CH₂* on PhEt-covered Ru(0001) (1.3 PhEt nm⁻²), 1.59 nm² cell, PhEt: ethylbenzene by optB88-vdW//rev-vdW-DF2 (remark: the same calculation in rev-vdW-DF2 missed its lab check on clean surfaces; the clean surface's cell may differ in width) => shift in adsorption energy vs. the clean surface (positive if weaker) 0.04 eV
SiHCl₃ on N(CH₃)₂-covered, Si-terminated Mo₃Si(110) (N(CH₃)₂ coverage 3.7 nm⁻²), A = 1.35 nm² by r²SCAN+rVV10//rev-vdW-DF2 (remark: the same calculation in rev-vdW-DF2 missed its lab check on clean surfaces; the search may have missed a lower arrangement of the layer; it binds differently on the clean surface) => shift in adsorption energy vs. the clean surface (positive if weaker) 0.14 eV